Calculated properties

compound & symmetry & system & theory & result \\
\hline
MnP-type WP & - & +0.75% isotropic strain within the (001) plane & AM05 & N(E) within ~0.2 eV of E$_{F}$ 0.414 states/eV per atom \\
Pt-Ni compound PtNi$_{3}$ & Cmmm, #65 & - & GGA-PBE & N(E) within ~0.2 eV of E$_{F}$ 1.587 states/eV per atom; degree of spin polarisation around E$_{F}$ -71.16 %; maximum spin magnetic moment on a single atom 0.820 Bohr magnetons \\